At the DFT-PBE level, ordered In₀.₅Ga₀.₅P₀.₆₂₅As₀.₃₇₅ in P1 shows a hole mass (harmonic mean over directions) of 0.071 m_e and an energy relative to the Cm order with 50% unlike pairs of -2.359 meV/atom. According to DFT-PBEsol, ordered Ge₁.₅Si₁.₅N₄ in C2 (under uniaxial strain of -3% in the [001] direction, other dimensions fixed) (remark: doubtful) has a hole mass (harmonic mean over directions) of 1.293 m_e. At the DFT-PBE level, ordered GeHf₀.₅Ti₀.₅O₃ in Pmm2 (remark: doubtful) shows a hole mass (harmonic mean over directions) of 0.706 m_e. According to DFT-PBEsol, ordered Sn₂.₂₅Si₀.₇₅O₄ in C222 (-1.5% (001) biaxial strain) has a hole mass (harmonic mean over directions) of 1.342 m_e, an energy relative to the unstrained cell of 3.832 meV/atom and a mean in-plane stress, positive in tension of -2.975 GPa. According to DFT-r2SCAN, Ga₂AlAs₃ in P3m1 has a hole mass (harmonic mean over directions) of 0.170 m_e. At the DFT-r2SCAN level, K₆ZnSe₄ in P6₃mc (at p = 1.5 GPa) shows a hole mass (harmonic mean over directions) of 1.097 m_e. According to DFT-PBEsol, CaTiO₃ in Pm3̄m (at the lattice parameters of PbTiO₃) (remark: doubtful) has a hole mass (harmonic mean over directions) of 1.172 m_e. At the DFT-r2SCAN level, ordered Sn₀.₂Si₀.₈C in P3m1 (+0.75% (0001) biaxial strain) shows a hole mass (harmonic mean over directions) of 0.588 m_e. At the DFT-r2SCAN level, Ti3SiO8 in C2/m shows a hole mass (harmonic mean over directions) of 2.075 m_e. According to RPBE, ordered PbZr₀.₅Hf₀.₅O₃ in R3m (remark: doubtful) has a hole mass (harmonic mean over directions) of 1.843 m_e. At the DFT-PBEsol level, ordered In₀.₅Al₀.₅N in P3m1 (+1% (0001) biaxial strain) shows a hole mass (harmonic mean over directions) of 0.398 m_e, an energy relative to the unstrained cell of 2.418 meV/atom and a mean in-plane stress, positive in tension of 2.909 GPa. At the DFT-r2SCAN level, Zn₃SeTe₂ in P3m1 ((0001) in-plane biaxial strain of +2%, no out-of-plane cell relaxation) shows a hole mass (harmonic mean over directions) of 0.293 m_e, an energy relative to the unstrained cell of 7.630 meV/atom and a mean in-plane stress, positive in tension of 2.293 GPa. At the PBE+D3(BJ) level, ordered GaTe₀.₇₅Se₀.₂₅ in P3m1 (under uniaxial strain of +3% in the [0001] direction, other dimensions fixed) shows a hole mass (harmonic mean over directions) of 0.206 m_e. At the DFT-PBE level, HgNCl in P2₁/c (at p = 4 GPa) shows a hole mass (harmonic mean over directions) of 0.531 m_e. At the rev-vdW-DF2 level, ZrS₂ in Pca2₁ (uniaxial strain ∥ [100]: +1.5%) shows a hole mass (harmonic mean over directions) of 0.347 m_e. At the optB88-vdW level, ordered Sr₀.₅Ca₀.₅TiO₃ in I4̄2m ((001) in-plane biaxial strain of -4.5%, no out-of-plane cell relaxation) shows a hole mass (harmonic mean over directions) of 0.893 m_e, an energy relative to the unstrained cell of 65.18 meV/atom and a mean in-plane stress, positive in tension of -21.74 GPa. At the DFT-PBEsol level, PbGe₄Se₃Te₂ in R3m shows a hole mass (harmonic mean over directions) of 0.120 m_e. According to DFT-PBEsol, GeSiN₂O in Cm (-1% (001) biaxial strain) (remark: doubtful) has a hole mass (harmonic mean over directions) of 3.056 m_e. According to DFT-PBE, Hg2ZnTe3 in C2 (+1% biaxial strain in the (001) plane) (remark: doubtful) has a hole mass (harmonic mean over directions) of 0.521 m_e. According to DFT-PBEsol, HfNbNO₃ in P2₁ (-0.5% (001) biaxial strain) (remark: doubtful) has a hole mass (harmonic mean over directions) of 1.597 m_e. According to DFT-PBE, ordered Ge₀.₄Si₀.₆ in Cm (at p = 1 GPa) has a hole mass (harmonic mean over directions) of 0.161 m_e. At the DFT-r2SCAN level, ordered In₀.₅Sc₀.₂₅Al₀.₂₅N in I4̄ (at the lattice parameters of In₂GaAlN₄) (remark: doubtful) shows a hole mass (harmonic mean over directions) of 1.872 m_e. According to vdW-DF, B₂NP in P6̄m2 (at p = 6 GPa) has a hole mass (harmonic mean over directions) of 0.140 m_e. At the DFT-PBEsol level, CsScCl4 in P42/nmc (-2% biaxial strain in the (001) plane) shows a hole mass (harmonic mean over directions) of 1.907 m_e.